First-principles data

At the G₀W₀@r2SCAN level, triclinic K2Ca3Si3O10 (space group #2) shows a calculated difference between the direct and fundamental G0W0 band gaps without excitonic effects of 0.16 eV.
At the G₀W₀@r2SCAN level, rhombohedral BiAlO3 shows a calculated difference between the direct and fundamental G0W0 band gaps without excitonic effects of 0.06 eV.